DFT results

TiRhPtZn(100) [I-4m2], 6.0 Å slab / AM05 (remark: doubtful: it includes the strain energy of another functional's geometry) / surface energy 2.57 J/m2
SrAg2Te2(11-20) [P-3m1], 11.6 Å slab / HSE06 / surface energy 0.36 J/m2
TiRh2(010) [Pnma], 8.2 Å slab / PET-MAD-S 1.6 (machine-learned potential) / surface energy 2.38 J/m2
In5NP2Sb2(11-20) [R3m], 4.2 Å slab / HSE06 (remark: doubtful: it includes the strain energy of another functional's geometry) / surface energy 0.22 J/m2
SrCaNF(11-20) [R3m], 10.8 Å slab / r2SCAN / surface energy 1.10 J/m2
CaZr4Zn5(110) [P4/mmm], 9.5 Å slab / r2SCAN+D3(BJ) / surface energy 1.75 J/m2
Cu3Si(0001) [P63/mmc], 4.1 Å slab / HSEsol (remark: doubtful: it includes the strain energy of another functional's geometry) / surface energy 1.34 J/m2
Pd2Au2Cu(110) [C2/m], 14.1 Å slab / HISS (remark: doubtful: it includes the strain energy of another functional's geometry) / surface energy 1.38 J/m2
WPt5Cu4(110) [P4/mmm], 7.8 Å slab / PBEsol / surface energy 2.34 J/m2
MgSc2Ir(110) [P4/mmm], 8.8 Å slab / PBEsol / surface energy 1.20 J/m2
AlB2-type CrB2(10-11), 3.9 Å slab / PET-OMat-S (machine-learned potential) / surface energy 1.88 J/m2
LaCoAl [C2/m], (010) surface, 6.6 Å film / SevenNet-0 (machine-learned potential) / surface energy 1.28 J/m2
CsLi2Sb(100) [Pmmn], 4.8 Å slab / PBEsol / surface energy 0.38 J/m2
CaMnFeSi2(100) [I-4m2], 7.7 Å slab / HISS (remark: doubtful: it includes the strain energy of another functional's geometry) / surface energy 1.17 J/m2
Y4InSe3(100) [I4/mmm], 14.5 Å slab / r2SCAN+rVV10 / surface energy 0.80 J/m2
BaNiO2(100) [Cmcm], 8.4 Å slab / PET-MAD-S 1.6 (machine-learned potential) / surface energy 1.40 J/m2
YbPtGe [Pnma], (010) surface, 8.7 Å film / HSE06 (remark: doubtful: it includes the strain energy of another functional's geometry) / surface energy 1.12 J/m2
Ag8Sn [I4/mmm], (001) surface, 6.1 Å film / r2SCAN+SOC (remark: doubtful: it includes the strain energy of another functional's geometry) / surface energy 0.93 J/m2
KAgF3 [Pnma], (001) surface, 12.0 Å film / r2SCAN (remark: doubtful: the cells may differ in a second way, such as a distortion that only some of them made, so their differences needn't come from the stated change) / surface energy 0.30 J/m2
WCo3Al2(110) [P4/mmm], 3.9 Å slab / PBEsol / surface energy 2.72 J/m2
Sc4Au2CuGa(11-20) [R-3m], 4.7 Å slab / PET-OMat-S (machine-learned potential) / surface energy 1.07 J/m2
LiO2(001) [Pa-3], 7.2 Å slab / HSE06 (remark: doubtful: it includes the strain energy of another functional's geometry) / surface energy -0.45 J/m2
Ti4SiC2Sb [P-6m2], (11-20) surface, 6.2 Å film / vdW-DF (remark: doubtful: it includes the strain energy of another functional's geometry) / surface energy 1.80 J/m2
Zr2CoS4(010) [Cm], 3.6 Å slab / r2SCAN / surface energy 0.72 J/m2